- TiPI (#156), Si replacing P (Si_P), sublattice concentration 1/9: optB88-vdW (remark: doubtful) net spin magnetisation per cell 0.007 μB, largest single-site spin moment (m_max) 0.001 μB
- (10-10)-oriented In3Al3P3Sb2As surface (#157), 12.6 Å thin film: DFT-PBE theoretical minimum direct energy gap 0.955 eV